First-principles data

Formula & Case & Method & Remark & Result \\
\hline
reaction Si$_{2}$H$_{6}$* → 2 SiH$_{3}$* on Si-terminated NbSi$_{2}$(10-12) precovered with 9.1 Cl per nm² & in-plane cell area 1.53 nm² & rev-vdW-DF2 & this method missed its lab check on clean surfaces' barriers; the surface itself rearranges; the layer rearranges into a lower form than its reference; an adsorbed state may be short-lived; it may split as it lands; the layer has a lower arrangement that the search missed; counts from the reactant's rearranged layer; the top may be too high, as its layer is in a higher form than the reactant's; the search may have missed a lower arrangement of the layer; may include a further rebuilding of the surface; getting through the layer probably has a higher barrier; only an estimate, as no saddle converged & E$_{a}$ from the adsorbed reactant 1.39 eV \\
N$_{2}$* → 2 N* on Rh(100) & - & optB88-vdW//rev-vdW-DF2 & the same calculation in rev-vdW-DF2 missed its lab check & E$_{a}$ from the adsorbed reactant 1.35 eV; transition-state level on the energy profile, with the gas-phase reactant as zero 0.71 eV \\
reaction Ir(C2H4)2(Cp)* → Ir(cyclo[CCHCHCHCH])(C2H4)2* + H* on Ir(111) precovered with 5.6 CO per nm² & in-plane cell area 1.61 nm² & rev-vdW-DF2 & this method missed its lab check on clean surfaces' barriers & E$_{a}$ from the adsorbed reactant 0.41 eV \\
Al(N(CH$_{3}$)$_{2}$)3* → Al(N(CH$_{3}$)$_{2}$)2* + N(CH$_{3}$)$_{2}$* on the Al-terminated (100) surface of RuAl with 11.2 F/nm² preadsorbed & in-plane cell area 1.61 nm² & r2SCAN+rVV10//rev-vdW-DF2 & the same calculation in rev-vdW-DF2 missed its lab check on clean surfaces' barriers; the layer rearranges into a higher form than its reference, and a lower one may exist; the barrier may be too high, as the path starts above the reactants' lowest state; the search may have missed a lower arrangement of the layer & E$_{a}$ from the adsorbed reactant 1.56 eV \\
reaction AlCl* → Al* + Cl* on Al/Cu-terminated θ-CuAl2(101) & - & r2SCAN+rVV10//rev-vdW-DF2 & the same calculation in rev-vdW-DF2 missed its lab check & E$_{a}$ from the adsorbed reactant 0.49 eV; transition-state level on the energy profile, with the gas-phase reactant as zero -1.91 eV \\
reaction chd* → cyclo[CH2CHCHCHCHCH]* + H* on Ru(0001) precovered with 1.3 PhEt per nm² & 1.59 nm² cell, PhEt: ethylbenzene, chd: 1,3-cyclohexadiene & optB88-vdW//rev-vdW-DF2 & the same calculation in rev-vdW-DF2 missed its lab check on clean surfaces' barriers & E$_{a}$ from the adsorbed reactant 0.09 eV \\
the reaction NH3* → NH2* + H* on Mo(321) precovered with 1.2 PhEt per nm² & 1.67 nm² cell, PhEt: ethylbenzene & r2SCAN+rVV10//rev-vdW-DF2 & the same calculation in rev-vdW-DF2 missed its lab check on clean surfaces' barriers & E$_{a}$ from the adsorbed reactant 0.53 eV; reverse barrier height, E$_{b}$,rev, from products at infinite separation on the surface 2.17 eV \\
reaction CoCp(CO)2* → Co(CO)2* + (Cp)* on Co/Si-terminated CoSi(100) precovered with 5.1 CH3 per nm² & in-plane cell area 1.56 nm² & RPBE//rev-vdW-DF2 & DFT didn't follow the whole path; the reactant is unbound in this method, so this means little & E$_{a}$ from the adsorbed reactant 1.22 eV \\
transfer of one chlorine atom from Al(CH$_{3}$)$_{2}$Cl* to the surface, leaving Al(CH$_{3}$)$_{2}$*, on NiAl(110) (Al/Ni-terminated, 8.5 preadsorbed CO/nm²) & in-plane cell area 0.94 nm² & RPBE//rev-vdW-DF2 & the saddle has no imaginary mode on a rigid slab; the reactant is unbound in this method, so this means little & E$_{a}$ from the adsorbed reactant 0.28 eV \\
surface reaction AlH$_{3}$Cl* → AlH$_{2}$Cl* + H* on aluminum-terminated D023-ZrAl$_{3}$(110) & - & r2SCAN+rVV10//rev-vdW-DF2 & the same calculation in rev-vdW-DF2 missed its lab check & E$_{a}$ from the adsorbed reactant 0.11 eV \\
the reaction Si2H6* → 2 SiH3* on Si-terminated tetragonal MoSi2(112) precovered with 4.8 Cl per nm² & 1.24 nm² cell & optB88-vdW//rev-vdW-DF2 & the same calculation in rev-vdW-DF2 missed its lab check on clean surfaces' barriers; the surface itself rearranges; the layer rearranges into a higher form than its reference, and a lower one may exist; DFT didn't follow the whole path; further bonds break past the saddle & E$_{a}$ from the adsorbed reactant 1.14 eV; reverse barrier height, E$_{b}$,rev, from products at infinite separation on the surface 1.57 eV; transition-state level on the energy profile, with the gas-phase reactant as zero 0.69 eV; difference in gas-referenced transition-state energy between the covered and clean surfaces (covered − clean) 0.49 eV \\
reaction Ti(N(CH3)2)2Cl2* → Ti(N(CH3)2)Cl2* + N(CH3)2* on Al-terminated γ-TiAl(110) precovered with 7.3 Cl per nm² & in-plane cell area 1.37 nm² & optB88-vdW//rev-vdW-DF2 & the same calculation in rev-vdW-DF2 missed its lab check on clean surfaces' barriers; the surface itself rearranges; the layer rearranges into a lower form than its reference; the layer has a lower arrangement that the search missed; counts from the reactant's rearranged layer; the top may be too high, as its layer is in a higher form than the reactant's; the search may have missed a lower arrangement of the layer; may include a further rebuilding of the surface; the layer is metastable & E$_{a}$ from the adsorbed reactant 1.00 eV \\
reaction SiH2I2* → SiHI2* + H* on Si-terminated IrSi(011) (axes b < a < c) precovered with 4.4 PF3 per nm² & in-plane cell area 1.57 nm² & optB88-vdW//rev-vdW-DF2 & the same calculation in rev-vdW-DF2 missed its lab check on clean surfaces' barriers; the barrier may be too low, as DFT didn't follow the whole path & E$_{a}$ from the adsorbed reactant 1.47 eV; transition-state level on the energy profile, with the gas-phase reactant as zero 0.94 eV \\
the reaction SiH2I2* → SiH2I* + I* on Si-terminated CoSi2(111) precovered with 1.8 PF3 per nm² & 1.12 nm² cell & r2SCAN+rVV10//rev-vdW-DF2 & the same calculation in rev-vdW-DF2 missed its lab check on clean surfaces' barriers & E$_{a}$ from the adsorbed reactant 0.60 eV; reverse barrier height, E$_{b}$,rev, from products at infinite separation on the surface 2.02 eV; difference in gas-referenced transition-state energy between the covered and clean surfaces (covered − clean) 0.23 eV \\
SiI(ads) → I(ads) + Si(ads) on Si-terminated HfSi(210) in the b < c < a axis setting & - & r2SCAN+rVV10//rev-vdW-DF2 & the same calculation in rev-vdW-DF2 missed its lab check & E$_{a}$ from the adsorbed reactant 0.08 eV \\
transfer of one chlorine atom from SiH$_{2}$Cl$_{2}$* to the surface, leaving SiH$_{2}$Cl*, on NiSi(111) (Ni/Si-terminated, 8.6 preadsorbed CO/nm²) & in-plane cell area 1.16 nm² & RPBE//rev-vdW-DF2 & the surface itself rearranges; the barrier may be too high, as the path starts above the reactants' lowest state; the layer rearranges into a higher form than its reference, and a lower one may exist; the reactant is unbound in this method, so this means little & E$_{a}$ from the adsorbed reactant 3.88 eV \\